Simulation summary

Formula & Functional & Ideal work of separation (W_sep) [J m-2] & Shortest nearest-neighbour distance across the interface [Å] & Work function difference (Ag minus Nb₃Te) [eV] \\
\hline
film of Ag(111) [Fm3̄m] on Nb₃Te(111) [Pm3̄n] & r2SCAN+rVV10 & 2.56 & 2.83 & 0.988 \\